First-principles data

Task: estimate the r2SCAN result for an O atom (neighbours Ga at 1.87 Å (which has 4 O), Zn at 1.92 Å (3 O), Zn at 2.08 Å (4 O), Zn at 2.19 Å (5 O)) in InGaZnO4 (amorphous) (defect-free, quenched sample 8) (remark: not checked against measurements; a learned potential made the glass).
Answer: initial-state O 1s core-level shift (CLS) from the mean O binding energy in the defect-free film 0.47 eV

Task: estimate the r2SCAN+rVV10 result for the reaction O-H* + GeH4 → O-GeH3* + H2 on methylated a-SiO2 (SiOCH model) with 2.8 Si-CH3 and 1.4 OH per nm² (1.45 nm² cell) (remark: one patch of a glass that a learned potential made; the slab may have a lower form).
Answer: H-H separation at the saddle point (bond formed in the reaction) 0.95 angstrom, Ge–O separation at the saddle point for the bond that forms 2.15 angstrom, d_TS(O–H) of the bond cleaved in the reaction 1.28 angstrom, d_TS(Ge–H) of the bond cleaved in the reaction 1.85 angstrom, lower bound on the imaginary frequency along the reaction coordinate at the transition state 1277 1/cm and zero-point energy correction to the transition-state energy relative to the separated reactants -0.07 eV